reduced-density amorphous InGaZnO4 (ρ = 5.24 g cm⁻³), O atom (bonded to 3 In; 3.18 Å from the defect) at interstitial H (charge -1; as a hydroxyl; nearest metals In at 2.6 Å, In at 2.6 Å, Ga at 2.7 Å, Ga at 2.8 Å and In at 2.8 Å) by LAK on r2SCAN geometries (remark: such values missed their lab check; a learned potential made the glass; metals trap two of the electrons, and in HSE06 such forms are almost never as stable as charge +1) -> electric quadrupole coupling constant C_Q of the O-17 nucleus 4.65 MHz